First-principles data

Calculations on Ir substituting for Mo at the unstable stacking fault for 1/2[1-11] slip on (110) in Mo (No. 229) with r2SCAN meta-GGA (remark: not checked against measurements) yield a ΔE_seg (site adjacent to the fault plane, nearest position, negative = segregation favored) of -0.780 eV and a change in fault energy per 1% of sites, estimated for a dilute random solid solution of -47.5 mJ/m². With RPBE on rescaled rev-vdW-DF2 geometries, we obtain for Ta in place of one Si atom 0.6 Å below the Ni-terminated δ-Ni2Si(100) surface (axes b < a < c) (remark: the same calculation in rev-vdW-DF2 missed its lab check on pure metals; reference state: metastable, as a structure with a displaced host atom lies lower) an energy of the impurity at this site relative to the same kind of site 3.5 Å deep (negative means more stable here) of 0.05 eV. With PBEsol on r2SCAN geometries, we obtain for Mg substituting for Zn at an IDB*-type inversion domain boundary on (10-10) in zinc oxide (ZnO) (No. 186) (q = 0) (remark: not checked against measurements) a ΔE_seg (site adjacent to the fault plane, nearest position, negative = segregation favored) of -0.006 eV and an E_seg at the most stable site near the fault, negative for binding of -0.012 eV. Calculations on Li_i at a (110) anti-phase boundary (APB) in indium phosphide (InP) (No. 216) (with an in-plane translation away from the ideal structure, q = +1) with HSE06 on r2SCAN geometries (remark: not checked against measurements; the reference site may not be converged) yield an E_seg at the most favorable fault site, negative for attraction to the fault of 0.261 eV and an E_seg at the most stable site near the fault, negative for binding of 0.000 eV. Calculations on Re on Ru's site at the top of the slip by 1/3[1-100] on (0001) in Ru (P63/mmc) with PBEsol on r2SCAN geometries (remark: not checked against measurements; the reference site may not be converged) yield a ΔE_seg (site adjacent to the fault plane, nearest position, negative = segregation favored) of 0.043 eV and an E_seg at the most stable site near the fault, negative for binding of -0.043 eV. Calculations on W substituting for Sc at the (111) antiphase boundary in intermetallic Al3Sc (No. 221) (one half-crystal displaced by 1/2[1-10] relative to the other) with r2SCAN (VASP) (remark: not checked against measurements; the reference site may not be converged) yield a ΔE_seg (site adjacent to the fault plane, nearest position, negative = segregation favored) of -0.890 eV and a change in the fault energy per 1% of sites (of the Sc sites, estimated for a dilute random solution) of -10.9 mJ/m². Calculations on Cd substituting for Au at the unstable stacking fault for 1/6[11-2] slip on (111) in Au (No. 225) with r2SCAN meta-GGA (remark: not checked against measurements) yield a ΔE_seg (site adjacent to the fault plane, nearest position, negative = segregation favored) of -0.022 eV and a change in fault energy per 1% of sites, estimated for a dilute random solid solution of -0.9 mJ/m². With PBEsol on rescaled r2SCAN geometries (VASP), we obtain for Si-site Al at the (111) ISF in SiC (No. 216) (q = -1) (remark: not checked against measurements; uncertain by about 0.01 eV from the potential step across the fault) a dopant segregation energy at the site closest to the fault plane, taken from the side of the polar fault with the lower dopant energy, negative values meaning segregation is favored of 0.043 eV and a dopant segregation energy at the most favorable site near the fault, taken from the side of the polar fault with the lower dopant energy, negative values meaning segregation is favored of -0.030 eV.